Computed values

In3AlAs4 [P-43m], Fe on In's site, an ordered alloy / DD-RSH-CAM (remark: this method missed its lab check on levels) / 0–0 transition energy for electron capture starting from charge state 0: 0.76 eV / relaxation energy for electron capture in charge state 0: 0.15 eV / ⟨ħω⟩ (e⁻ capture, initial q = 0): 28 meV / lower-bound estimate of the Huang–Rhys parameter S for electron trapping in charge state 0: 5.2 / classical electron capture barrier ΔE_b (initial charge 0): 0.63 eV / luminescence band maximum for radiative capture of an electron by the defect with charge 0: 0.61 eV
quartz-type GeO₂, tungsten atom occupying a germanium lattice site / HSE06 hybrid DFT / zero-phonon line for hole capture in charge state +1: 3.36 eV / d_FC (hole capture, initial charge state +1): 1.43 eV / ⟨ħω⟩ (h⁺ capture, initial q = +1): 79 meV / lower bound to the Huang-Rhys S factor for hole capture at a centre in charge state +1: 18.1 / classical activation energy for non-radiative capture of a hole by the defect with charge +1: 0.65 eV / peak photon energy emitted if hole capture by the +1 charge state is radiative: 1.93 eV
α-Si₃N₄, cadmium atom occupying a silicon lattice site, at the 6c position, 4 × N at ⟨d⟩ = 1.73 Å / HSE06 hybrid DFT / 0–0 transition energy for electron capture starting from charge state -1: 4.68 eV / relaxation energy for electron capture in charge state -1: 0.84 eV / ⟨ħω⟩ (e⁻ capture, initial q = -1): 94 meV / lower-bound estimate of the Huang–Rhys parameter S for electron trapping in charge state -1: 9.0 / classical electron capture barrier ΔE_b (initial charge -1): 4.37 eV / luminescence band maximum for radiative capture of an electron by the defect with charge -1: 3.83 eV
B-Ta₂O₅ [C2/c], platinum in an interstitial position / r²SCAN with HSE06 band edges (remark: a lower state may be missing) / zero-phonon line for hole capture in charge state +2: 2.40 eV / d_FC (hole capture, initial charge state +2): 1.27 eV / ⟨ħω⟩ (h⁺ capture, initial q = +2): 45 meV / lower bound to the Huang-Rhys S factor for hole capture at a centre in charge state +2: 28.1 / classical activation energy for non-radiative capture of a hole by the defect with charge +2: 0.25 eV / FWHM at 300 K of the luminescence from hole capture by a centre of charge +2: 0.67 eV
2H-MoSe2 [P63/mmc], interstitial H / DD-RSH-CAM (remark: not checked against measurements) / zero-phonon line for hole capture in charge state 0: 0.91 eV / d_FC (hole capture, initial charge state 0): 0.36 eV / ⟨ħω⟩ (h⁺ capture, initial q = 0): 42 meV / lower bound to the Huang-Rhys S factor for hole capture at a centre in charge state 0: 8.6 / classical activation energy for non-radiative capture of a hole by the defect with charge 0: 0.21 eV / peak photon energy emitted if hole capture by the 0 charge state is radiative: 0.54 eV
GaN, carbon atom occupying a nitrogen lattice site / HSE06 hybrid DFT (remark: a charge may not be stable; not checked against measurements) / 0–0 transition energy for electron capture starting from charge state 0: 2.42 eV / relaxation energy for electron capture in charge state 0: 0.56 eV / ⟨ħω⟩ (e⁻ capture, initial q = 0): 63 meV / lower-bound estimate of the Huang–Rhys parameter S for electron trapping in charge state 0: 9.0 / classical electron capture barrier ΔE_b (initial charge 0): 1.53 eV / luminescence band maximum for radiative capture of an electron by the defect with charge 0: 1.86 eV
2H-WS2 [P63/mmc], Al on W's site / HSE06 hybrid DFT (remark: a lower state may be missing; not checked against measurements) / 0–0 transition energy for electron capture starting from charge state 0: 1.26 eV / relaxation energy for electron capture in charge state 0: 0.06 eV / luminescence band maximum for radiative capture of an electron by the defect with charge 0: 1.20 eV / FWHM at 300 K of the luminescence from electron capture by a centre of charge 0: 0.13 eV
GaAl₇N₈ [Cm], chromium atom occupying a gallium lattice site, chemically ordered alloy / r²SCAN with HSE06 band edges (remark: this method missed its lab check on levels) / zero-phonon line for hole capture in charge state 0: 2.83 eV / d_FC (hole capture, initial charge state 0): 0.76 eV / ⟨ħω⟩ (h⁺ capture, initial q = 0): 82 meV / lower bound to the Huang-Rhys S factor for hole capture at a centre in charge state 0: 9.2 / classical activation energy for non-radiative capture of a hole by the defect with charge 0: 1.42 eV / FWHM at 300 K of the luminescence from hole capture by a centre of charge 0: 0.61 eV
ZnSe, boron atom occupying a selenium lattice site / DD-RSH-CAM / 0–0 transition energy for electron capture starting from charge state 0: 1.69 eV / relaxation energy for electron capture in charge state 0: 1.31 eV / ⟨ħω⟩ (e⁻ capture, initial q = 0): 16 meV / lower-bound estimate of the Huang–Rhys parameter S for electron trapping in charge state 0: 79.8 / classical electron capture barrier ΔE_b (initial charge 0): 0.03 eV
YAG (Y3Al5O12) [Ia-3d], B on O's site / r²SCAN with HSE06 band edges (remark: an unsure finite-size correction) / zero-phonon line for hole capture in charge state +2: 3.84 eV / d_FC (hole capture, initial charge state +2): 1.63 eV / FWHM at 300 K of the luminescence from hole capture by a centre of charge +2: 0.89 eV
GeSi3 [P-4m2], Nb on Ge's site, an ordered alloy / HSE06 hybrid DFT (remark: this method missed its lab check on levels) / zero-phonon line for hole capture in charge state -1: 0.52 eV / d_FC (hole capture, initial charge state -1): 0.06 eV / peak photon energy emitted if hole capture by the -1 charge state is radiative: 0.46 eV / FWHM at 300 K of the luminescence from hole capture by a centre of charge -1: 0.13 eV
2H-WSe₂, nickel in an interstitial position / HSE06 hybrid DFT (remark: a lower state may be missing; this method missed its lab check on levels) / 0–0 transition energy for electron capture starting from charge state +1: 0.99 eV / relaxation energy for electron capture in charge state +1: 0.16 eV / ⟨ħω⟩ (e⁻ capture, initial q = +1): 25 meV / lower-bound estimate of the Huang–Rhys parameter S for electron trapping in charge state +1: 6.5 / classical electron capture barrier ΔE_b (initial charge +1): 1.03 eV / luminescence band maximum for radiative capture of an electron by the defect with charge +1: 0.82 eV
alpha-quartz SiO₂ [P3₂21], platinum in an interstitial position / HSE06 hybrid DFT (remark: a lower state may be missing; this method missed its lab check on levels) / 0–0 transition energy for electron capture starting from charge state +1: 4.23 eV / relaxation energy for electron capture in charge state +1: 1.50 eV / ⟨ħω⟩ (e⁻ capture, initial q = +1): 64 meV / classical electron capture barrier ΔE_b (initial charge +1): 1.25 eV / luminescence band maximum for radiative capture of an electron by the defect with charge +1: 2.74 eV / FWHM at 300 K of the luminescence from electron capture by a centre of charge +1: 0.79 eV
baddeleyite (ZrO₂), copper in an interstitial position / r²SCAN with HSE06 band edges (remark: a lower state may be missing) / 0–0 transition energy for electron capture starting from charge state +2: 2.84 eV / relaxation energy for electron capture in charge state +2: 1.24 eV / ⟨ħω⟩ (e⁻ capture, initial q = +2): 53 meV / classical electron capture barrier ΔE_b (initial charge +2): 0.52 eV / FWHM at 300 K of the luminescence from electron capture by a centre of charge +2: 0.69 eV
WO₃ [P2₁/c], carbon in an interstitial position / HSE06 hybrid DFT (remark: a lower state may be missing; this method missed its lab check on levels) / zero-phonon line for hole capture in charge state +3: 2.48 eV / d_FC (hole capture, initial charge state +3): 0.57 eV / ⟨ħω⟩ (h⁺ capture, initial q = +3): 83 meV / classical activation energy for non-radiative capture of a hole by the defect with charge +3: 1.58 eV / peak photon energy emitted if hole capture by the +3 charge state is radiative: 1.91 eV / FWHM at 300 K of the luminescence from hole capture by a centre of charge +3: 0.53 eV
h-BN [P6₃/mmc], carbon in an interstitial position / DD-RSH-CAM (remark: a lower state may be missing; this method missed its lab check on levels) / 0–0 transition energy for electron capture starting from charge state 0: 3.83 eV / relaxation energy for electron capture in charge state 0: 0.58 eV / ⟨ħω⟩ (e⁻ capture, initial q = 0): 139 meV / lower-bound estimate of the Huang–Rhys parameter S for electron trapping in charge state 0: 4.2 / classical electron capture barrier ΔE_b (initial charge 0): 4.57 eV / luminescence band maximum for radiative capture of an electron by the defect with charge 0: 3.25 eV
Si₂CN₄ [Aea2], phosphorus atom occupying a carbon lattice site / HSE06 hybrid DFT (remark: this method missed its lab check on levels) / 0–0 transition energy for electron capture starting from charge state 0: 3.58 eV / relaxation energy for electron capture in charge state 0: 0.87 eV / ⟨ħω⟩ (e⁻ capture, initial q = 0): 96 meV / lower-bound estimate of the Huang–Rhys parameter S for electron trapping in charge state 0: 9.0 / classical electron capture barrier ΔE_b (initial charge 0): 2.11 eV / luminescence band maximum for radiative capture of an electron by the defect with charge 0: 2.71 eV
Cu2O [Pn-3m], interstitial Cr / HSE06 hybrid DFT (remark: a lower state may be missing; the guest may have taken a host atom's site; this method missed its lab check on levels) / zero-phonon line for hole capture in charge state 0: 1.32 eV / d_FC (hole capture, initial charge state 0): 0.37 eV / ⟨ħω⟩ (h⁺ capture, initial q = 0): 26 meV / classical activation energy for non-radiative capture of a hole by the defect with charge 0: 0.62 eV / peak photon energy emitted if hole capture by the 0 charge state is radiative: 0.96 eV / FWHM at 300 K of the luminescence from hole capture by a centre of charge 0: 0.34 eV
AlSb, tungsten in an interstitial position / DD-RSH-CAM (remark: a lower state may be missing; a less sure level; this method missed its lab check on levels) / 0–0 transition energy for electron capture starting from charge state +1: 1.17 eV / relaxation energy for electron capture in charge state +1: 0.14 eV / ⟨ħω⟩ (e⁻ capture, initial q = +1): 31 meV / lower-bound estimate of the Huang–Rhys parameter S for electron trapping in charge state +1: 4.5 / classical electron capture barrier ΔE_b (initial charge +1): 1.90 eV / luminescence band maximum for radiative capture of an electron by the defect with charge +1: 1.03 eV
cristobalite-like GeSe2 [I-42d], H on Se's site / HSE06 hybrid DFT (remark: a charge may not be stable; this method missed its lab check on levels) / 0–0 transition energy for electron capture starting from charge state 0: 1.47 eV / relaxation energy for electron capture in charge state 0: 0.58 eV / ⟨ħω⟩ (e⁻ capture, initial q = 0): 20 meV / lower-bound estimate of the Huang–Rhys parameter S for electron trapping in charge state 0: 29.4 / classical electron capture barrier ΔE_b (initial charge 0): 0.34 eV / luminescence band maximum for radiative capture of an electron by the defect with charge 0: 0.89 eV
zinc-blende GeSi, lanthanum atom occupying a germanium lattice site / HSE06 hybrid DFT (remark: not converged with the cell's size; a charge may not be stable; not checked against measurements) / 0–0 transition energy for electron capture starting from charge state 0: 0.67 eV / relaxation energy for electron capture in charge state 0: 0.20 eV / ⟨ħω⟩ (e⁻ capture, initial q = 0): 23 meV / lower-bound estimate of the Huang–Rhys parameter S for electron trapping in charge state 0: 8.7 / classical electron capture barrier ΔE_b (initial charge 0): 0.27 eV / luminescence band maximum for radiative capture of an electron by the defect with charge 0: 0.47 eV
anatase (TiO₂), zinc in an interstitial position / DD-RSH-CAM (remark: a lower state may be missing; this method missed its lab check on levels) / zero-phonon line for hole capture in charge state +1: 4.24 eV / d_FC (hole capture, initial charge state +1): 0.94 eV / ⟨ħω⟩ (h⁺ capture, initial q = +1): 94 meV / lower bound to the Huang-Rhys S factor for hole capture at a centre in charge state +1: 10.0 / classical activation energy for non-radiative capture of a hole by the defect with charge +1: 2.91 eV / peak photon energy emitted if hole capture by the +1 charge state is radiative: 3.30 eV
Si2ON2 [Cmc21], S on N's site / r²SCAN with HSE06 band edges (remark: this method missed its lab check on levels) / zero-phonon line for hole capture in charge state -1: 4.19 eV / d_FC (hole capture, initial charge state -1): 2.00 eV / FWHM at 300 K of the luminescence from hole capture by a centre of charge -1: 0.86 eV
B-Nb2O5 [C2/c], Ca on Nb's site / HSE06 hybrid DFT (remark: a charge may not be stable) / 0–0 transition energy for electron capture starting from charge state -2: 2.81 eV / relaxation energy for electron capture in charge state -2: 1.86 eV / ⟨ħω⟩ (e⁻ capture, initial q = -2): 57 meV / lower-bound estimate of the Huang–Rhys parameter S for electron trapping in charge state -2: 32.6 / classical electron capture barrier ΔE_b (initial charge -2): 0.12 eV / luminescence band maximum for radiative capture of an electron by the defect with charge -2: 0.95 eV
MgAl₂O₄ spinel [Fd-3m], cobalt atom occupying a magnesium lattice site / r²SCAN with HSE06 band edges (remark: this method missed its lab check on levels) / 0–0 transition energy for electron capture starting from charge state +1: 4.85 eV / relaxation energy for electron capture in charge state +1: 1.08 eV / ⟨ħω⟩ (e⁻ capture, initial q = +1): 89 meV / lower-bound estimate of the Huang–Rhys parameter S for electron trapping in charge state +1: 12.2 / classical electron capture barrier ΔE_b (initial charge +1): 3.28 eV / FWHM at 300 K of the luminescence from electron capture by a centre of charge +1: 0.75 eV
wurtzite CdS [P6₃mc], zirconium atom occupying a cadmium lattice site / HSE06 hybrid DFT / zero-phonon line for hole capture in charge state +1: 1.87 eV / d_FC (hole capture, initial charge state +1): 0.39 eV / ⟨ħω⟩ (h⁺ capture, initial q = +1): 36 meV / lower bound to the Huang-Rhys S factor for hole capture at a centre in charge state +1: 11.0 / classical activation energy for non-radiative capture of a hole by the defect with charge +1: 1.40 eV / peak photon energy emitted if hole capture by the +1 charge state is radiative: 1.48 eV
YAl₃N₄ [Cm], manganese atom occupying an yttrium lattice site, chemically ordered alloy / r²SCAN with HSE06 band edges (remark: this method missed its lab check on levels) / 0–0 transition energy for electron capture starting from charge state +1: 1.94 eV / relaxation energy for electron capture in charge state +1: 0.87 eV / ⟨ħω⟩ (e⁻ capture, initial q = +1): 75 meV / lower-bound estimate of the Huang–Rhys parameter S for electron trapping in charge state +1: 11.6 / classical electron capture barrier ΔE_b (initial charge +1): 0.33 eV / FWHM at 300 K of the luminescence from electron capture by a centre of charge +1: 0.64 eV
4H-SiC [P63mc], Co on C's site, on the 2a site with 4 Si neighbours at a mean 1.89 Å / r²SCAN with HSE06 band edges (remark: a charge may not be stable; this method missed its lab check on levels) / zero-phonon line for hole capture in charge state 0: 2.37 eV / d_FC (hole capture, initial charge state 0): 0.63 eV / ⟨ħω⟩ (h⁺ capture, initial q = 0): 55 meV / lower bound to the Huang-Rhys S factor for hole capture at a centre in charge state 0: 11.4 / classical activation energy for non-radiative capture of a hole by the defect with charge 0: 1.21 eV / FWHM at 300 K of the luminescence from hole capture by a centre of charge 0: 0.49 eV
ZnTe, silicon atom occupying a tellurium lattice site / DD-RSH-CAM / 0–0 transition energy for electron capture starting from charge state -1: 1.41 eV / relaxation energy for electron capture in charge state -1: 0.34 eV / ⟨ħω⟩ (e⁻ capture, initial q = -1): 26 meV / lower-bound estimate of the Huang–Rhys parameter S for electron trapping in charge state -1: 12.8 / classical electron capture barrier ΔE_b (initial charge -1): 0.85 eV / luminescence band maximum for radiative capture of an electron by the defect with charge -1: 1.07 eV
CaF₂ [Fm-3m], silicon atom occupying a fluorine lattice site / DD-RSH-CAM / zero-phonon line for hole capture in charge state +2: 8.35 eV / d_FC (hole capture, initial charge state +2): 3.22 eV / ⟨ħω⟩ (h⁺ capture, initial q = +2): 36 meV / lower bound to the Huang-Rhys S factor for hole capture at a centre in charge state +2: 90.0 / classical activation energy for non-radiative capture of a hole by the defect with charge +2: 2.04 eV / peak photon energy emitted if hole capture by the +2 charge state is radiative: 5.13 eV
As2Se3 [C2/m], interstitial Ni / HSE06 hybrid DFT (remark: a lower state may be missing; this method missed its lab check on levels) / 0–0 transition energy for electron capture starting from charge state +2: 0.62 eV / relaxation energy for electron capture in charge state +2: 0.38 eV
monoclinic HfO₂ [P2₁/c], iridium atom occupying a hafnium lattice site / HSE06 hybrid DFT / 0–0 transition energy for electron capture starting from charge state 0: 3.09 eV / relaxation energy for electron capture in charge state 0: 0.89 eV / ⟨ħω⟩ (e⁻ capture, initial q = 0): 70 meV / lower-bound estimate of the Huang–Rhys parameter S for electron trapping in charge state 0: 12.8 / classical electron capture barrier ΔE_b (initial charge 0): 1.35 eV / luminescence band maximum for radiative capture of an electron by the defect with charge 0: 2.20 eV